Computed values

When NbPt in P4/nmm is calculated with DFT (PBEsol) (remark: without LO-TO splitting), the top zone-centre optical mode is 251 cm-1.